{"formula": "CdCu2SiS4", "sg": "I-42m, tetragonal", "case": "temperature: 600, bands: hse06, doping: 21", "xc": "Boltzmann transport with scattering in proportion to the density of states (r2SCAN's bands fitted to HSE06's, with spin-orbit coupling)", "Seebeck coefficient with 10²¹ holes per cm³ at 600 K, with scattering in proportion to the density of states [μV/K]": 94}
{"formula": "SnZnCu2O4", "sg": "C2/m, monoclinic", "case": "temperature: 600, bands: hse06, doping: 21", "xc": "Boltzmann transport with scattering in proportion to the density of states (r2SCAN's bands fitted to HSE06's, with spin-orbit coupling)", "Seebeck coefficient with 10²¹ holes per cm³ at 600 K, with scattering in proportion to the density of states [μV/K]": 231}
{"formula": "Ag3PSe4", "sg": "I-42m", "case": "temperature: 600, bands: hse06, doping: 21", "xc": "Boltzmann transport with scattering in proportion to the density of states (r2SCAN's bands fitted to HSE06's, with spin-orbit coupling)", "Seebeck coefficient with 10²¹ holes per cm³ at 600 K, with scattering in proportion to the density of states [μV/K]": 126}
{"formula": "Cu2CaO2", "sg": "I4_1/amd, tetragonal", "case": "temperature: 600, bands: hse06, doping: 21", "xc": "Boltzmann transport with scattering in proportion to the density of states (r2SCAN's bands fitted to HSE06's, with spin-orbit coupling)", "Seebeck coefficient with 10²¹ holes per cm³ at 600 K, with scattering in proportion to the density of states [μV/K]": 119}